Computed values

crystal  case  method  remark  result
gaseous CoF2(OH)⁺  sextet, cation of: difluoro(hydroxo)cobalt  ωB97X-D3(BJ)  a ground state's spin is unsure  central atom–ligand distance d(Co–F) 1.680 Å; internuclear separation R(Co–O) 1.993 Å; F-Co-F bond angle 148 degrees; θ_min(F–Co–O) 105 degrees; maximum bond angle θ(F-Co-O) 106 degrees
gaseous CoF(CO)⁻  doublet, anion of: carbonylfluorocobalt  ωB97X-D3(BJ)  -  internuclear separation R(Co–F) 1.835 Å; internuclear separation R(Co–C) 1.676 Å; C-Co-F bond angle 180 degrees
gaseous CoF2⁺  quintet, cation of: cobalt difluoride  ωB97X-D3(BJ)  -  central atom–ligand distance d(Co–F) 1.662 Å; F-Co-F bond angle 178 degrees